As1 Sb1 Zr2 in No. 160 / r²SCAN / ρ 7.03 g cm⁻³ / energy above the lowest-energy combination of other phases 47 meV atom⁻¹ / cohesive energy Ec 5.29 eV atom⁻¹ / N(EF) 0.10 per eV per atom
SrAuAl4Ge2 in P4/mmm / r²SCAN / volume 20.9 Å^3/atom